Computed values

A neutral Ba vacancy in CsBa2Nb3O10 (space group P4/mmm) (32-atom cell) was studied in DFT (r2SCAN), where its net μ_spin per cell equals 1.996 μ_B and its maximum local spin moment equals 0.474 μ_B.
Within hybrid DFT (HSE06), an Ir_Ag center in tetragonal silver indium sulfide (1 in 8) (remark: doubtful) is found to have a net μ_spin per cell of 2 μ_B and a maximum local spin moment of 1.264 μ_B.
Within SCAN+rVV10, a Dy_Lu center in scheelite-type lutetium orthovanadate (1 in 4) is found to have a net μ_spin per cell of 5 μ_B and a maximum local spin moment of 4.913 μ_B.
Bi substituting for Au in Mn2AuS4 (space group Fd-3m) (1 in 4) was studied in hybrid DFT (HSE06), where its net μ_spin per cell equals 22 μ_B and its maximum local spin moment equals 3.744 μ_B.
A Cl_Se center in GaPSe4 (space group No. 112) (1 in 32) was studied in N12, where its net μ_spin per cell equals 1 μ_B and its maximum local spin moment equals 0.196 μ_B.
Within WC, a Ta_Ca center (site 2 of 2) in two-layer pseudowollastonite (calcium metasilicate) (1 in 6) is found to have a net μ_spin per cell of 2.998 μ_B and a maximum local spin moment of 2.205 μ_B.
A Br_Se center in Ag2BeSiSe4 (space group No. 82) (1 in 16) was studied in DFT-PBEsol, where its net μ_spin per cell equals 1 μ_B and its maximum local spin moment equals 0.260 μ_B.
Within DFT-PBEsol, a neutral v_O center (site 1 of 4) in V2MgP2O10 (space group No. 12) (30-atom cell) is found to have a net μ_spin per cell of 6 μ_B.
A Ge_Ta center in TaBa3NaO6 (space group No. 167) (1 in 4) was studied in DFT-PBEsol, where its net μ_spin per cell equals 1 μ_B and its maximum local spin moment equals 0.114 μ_B.
Within r2SCAN+D3(BJ)-ATM, a neutral V_P center in indium phosphate (space group No. 141) (36-atom cell) is found to have a net μ_spin per cell of 1 μ_B and a maximum local spin moment of 0.677 μ_B.
Within DSH, a Nb_Ti center in TiHf2SiC4 (space group No. 156) (1 in 4) (remark: doubtful) is found to have a net μ_spin per cell of 1 μ_B.
Within DFT (LDA), a neutral Cd vacancy (site 4 of 6) in Cd6HgS6Se (space group R3m) (42-atom cell) is found to have a net μ_spin per cell of 0.001 μ_B and a maximum local spin moment of 0.000 μ_B.
Within DFT (r2SCAN), a Co_Sn center in kesterite CZTS (1 in 5) is found to have a net μ_spin per cell of 1.048 μ_B and a maximum local spin moment of 2.081 μ_B.
A neutral Sn_Br center (2-fold site) in tin(II) bromide (space group No. 176) (36-atom cell) was studied in DFT (LDA), where its net μ_spin per cell equals 0.998 μ_B and its maximum local spin moment equals 0.245 μ_B.
A N_O center (2-fold site) in VBaO3Cl (space group No. 62) (1 in 24) was studied in r2SCAN+D3(BJ)-ATM, where its net μ_spin per cell equals 1 μ_B and its maximum local spin moment equals 0.530 μ_B.
A Ni_Zn center in ecandrewsite (zinc metatitanate) (1 in 8) was studied in r2SCAN+rVV10, where its net μ_spin per cell equals 2 μ_B and its maximum local spin moment equals 1.666 μ_B.
A Na_Mg center (next to 1 S and 3 Se) in CdMgSSe (space group No. 8) (1 in 8) was studied in DFT (r2SCAN) (remark: doubtful: the moment doesn't fit the electron count, so bands are partly filled on this k-mesh), where its net μ_spin per cell equals 0.782 μ_B and its maximum local spin moment equals 0.211 μ_B.
Within vdW-DF-cx, a Lu_Pb center in scrutinyite (lead dioxide) (1 in 16) (remark: doubtful: differences from other cells or methods may come from unequal k-meshes, smearings or other settings) is found to have a net μ_spin per cell of 0.173 μ_B and a maximum local spin moment of 0.035 μ_B.
Within DFT (r2SCAN), a neutral V_Mn center in AlFe2Mn (space group No. 216) (32-atom cell) (remark: doubtful: the cell may not be fully relaxed) is found to have a net μ_spin per cell of 15.45 μ_B.
Within vdW-DF-cx, a N_O center in IrCaSr3O6 (space group No. 167) (1 in 24) (remark: doubtful: the moment doesn't fit the electron count, so bands are partly filled on this k-mesh) is found to have a net μ_spin per cell of 4.779 μ_B and a maximum local spin moment of 0.773 μ_B.
Within DFT (r2SCAN), a neutral Cu_i center in CuMgNaF6 (space group No. 149) (27-atom cell) is found to have a net μ_spin per cell of 5 μ_B and a maximum local spin moment of 1.074 μ_B.
A Si_Al center in AlCu2Mn Heusler alloy (25% Si) was studied in PBEsol+SOC, where its net μ_spin per cell equals 14.12 μ_B, its maximum local spin moment equals 3.446 μ_B and its magnitude of the largest atomic orbital magnetic moment equals 0.005 μ_B.
An As_S center (site 1 of 2) in SrB2S4 (space group No. 10) (1 in 16) was studied in SCAN+rVV10, where its net μ_spin per cell equals 1 μ_B and its maximum local spin moment equals 0.339 μ_B.
A neutral V_K center (next to 6 K and 4 Tl) in TlK (space group No. 64) (24-atom cell) was studied in r2SCAN+D3(BJ), where its net μ_spin per cell equals 1 μ_B and its maximum local spin moment equals 0.050 μ_B.